SevenNet-0 (machine-learned potential) run on InGaAlAs3 (space group P3m1), +1.5% uniaxial strain along [11-20] (remark: without LO-TO splitting) finished: top zone-centre optical mode = 289 cm⁻¹
r²SCAN run on IrNi (space group P4/mmm, No. 123), cell parameters taken from CoNi finished: calculated energy gap = 0.00 eV
r2SCAN+D3(BJ) run on Sn₄Se₃STe₄, ultrathin sheet, both in-plane lattice constants changed by -1% (remark: doubtful) finished: electron work function = 5.59 eV
PET-OMat-S (machine-learned potential) run on Mg₂PdZn (space group P4/mmm, No. 123) finished: formation energy from the elements = -0.43 eV/atom